amorphous InGaZnO4 (a-InGaZnO4), O atom (bonded to 2 In and 2 Ga; 3.44 Å from the defect) at an O vacancy holding one H (charge -1; as H on metal; the missing O was bonded to 3 In and 1 Zn; nearest metals Zn at 1.7 Å, In at 2.0 Å, In at 2.3 Å, In at 2.3 Å and Zn at 3.0 Å)
functional: r²SCAN
remark: not checked against measurements; a learned potential made the glass; it may ionize in a larger cell; metals trap two of the electrons, and in HSE06 such forms are almost never as stable as charge +1; without the cell's charged background, about 0.2 eV higher per unit of positive charge; with the core hole its sign may differ
initial-state O 1s binding-energy shift (relative to its element's mean in the defect-free film): -0.56 eV
initial-state O 1s binding-energy shift (relative to the same atom without the defect): -0.20 eV